Simulation summary

1. α-cristobalite SiO2(101) with 4.9 single silanols per nm², band of the O-H stretch of weakly hydrogen-bonded OH bonded to Si (the lower in wavenumber of 2 such; one mode per cell) at the reacting site after the step O-H* + BCl3 → O-BCl2* + HCl, 1.6 nm² cell: r²SCAN+rVV10 (remark: not checked against measurements; the product may have lower forms) absolute IR intensity A per cell (E-field perpendicular to the surface) 100 km/mol
2. otherwise H-covered Si(110), band of the bend of SiH bonded to three Si (4 modes per cell) beside the reacting site before the step Ge2H6(g) → GeH3* + GeH3* (at two bonded surface atoms (bare Ge and bare Ge)), 1.3 nm² cell: GGA-PBEsol (remark: not checked against measurements; rough, from few k-points) infrared intensity per cell, sum of the two in-plane polarizations 1100 km/mol
3. hydroxylated m-HfO2(-111) surface (OH coverage: 2.3 nm⁻² terminal, 2.3 nm⁻² bridging), band of the antisymmetric C-F stretch of CF bonded to C and two F (the higher in wavenumber of 2 such; one mode per cell) at the reacting site after the step OH* + CF3COOH → O2CCF3* + H2O, 1.3 nm² cell: r²SCAN+rVV10 (remark: not checked against measurements; the product may have lower forms) absolute IR intensity A per cell (E-field perpendicular to the surface) 130 km/mol
4. β-phase Si3N4 (0001) surface with areal densities of 6.0 NH2/nm² and 6.0 NH/nm², band of the C-C stretch of CH2 bonded to C and Si (mixed with the rock of CH3 bonded to C; the higher in wavenumber of 2 such; one mode per cell) at the reacting site after the step N-H* + Si(nPr)Cl3 → N-Si(nPr)Cl2* + HCl, 1.5 nm² cell: GGA-PBEsol (remark: not checked against measurements; the product may have lower forms) absolute IR intensity A per cell (E-field perpendicular to the surface) 0.2 km/mol
5. Ru(0001) covered by a quarter monolayer of hcp-hollow O in a (2×2) structure, band of the skeletal bend at C bonded to three C, Pt and Ru (mixed with the rock of CH2 bonded to C and Ru; skeletal bend at CH bonded to two C and Pt; the 4th highest in wavenumber of 4 such; one mode per cell) at the reacting site after the step Pt(MeCp)Me3 → C9H15Pt* + H* (Pt(MeCp)Me3 dissociates at a C-H bond of the ring's methyl), 1.0 nm² cell: rev-vdW-DF2 (remark: not checked against measurements; the product may have lower forms) absolute IR intensity A per cell (E-field perpendicular to the surface) 3.0 km/mol
6. OH-terminated α-Al2O3(0001) with 15.3 bridging OH nm⁻², band of the bend of OH bonded to two Al (mixed with the bend of OH bonded to two Al and Mo; the 4th highest in wavenumber of 7 such; one mode per cell) at the reacting site before the step O-H* + (O)2MoF4* → (O)3MoF3* + HF (earlier: MoF6 binds at O-H and loses F as HF, then the grafted group loses F as HF to another O-H), 1.4 nm² cell: r²SCAN+rVV10 (remark: not checked against measurements) absolute IR intensity A per cell (E-field perpendicular to the surface) 32 km/mol
7. clean Mo(110), band of the rock of CH3 bonded to Ga (the lower in wavenumber of 2 such; one mode per cell) at the reacting site after the step GaMe3 → GaMe2* + Me*, 1.1 nm² cell: rev-vdW-DF2 (remark: not checked against measurements; the product may have lower forms) absolute IR intensity A per cell (E-field perpendicular to the surface) 0.1 km/mol
8. amorphous InGaZnO4 with 6.9 OH/nm², band of the Si-O stretch of O bonded to Ga and Si (one mode per cell) at the reacting site before the step O-H* + O-SiH2(NEt2)* → (O)2SiH2* + HNEt2 (earlier: SiH2(NEt2)2 binds at O-H and loses NEt2 as HNEt2), 1.2 nm² cell: rev-vdW-DF2 (remark: not checked against measurements; one small patch, and a learned potential made the glass) absolute IR intensity A per cell (E-field perpendicular to the surface) 16 km/mol
9. dimerized Ge(100) slab (2×1 reconstruction, one terminal H per dimer atom), band of the skeletal bend at N bonded to two C and Ge (mixed with the skeletal bend at Ge bonded to three Ge and N; the higher in wavenumber of 2 such; one mode per cell) at the reacting site after the step Ge-H* + Hf(NEtMe)4 → Ge-NEtMe* + HfH(NEtMe)3, 1.3 nm² cell: rev-vdW-DF2 (remark: not checked against measurements; the product may have lower forms) absolute IR intensity A per cell (E-field perpendicular to the surface) 0.1 km/mol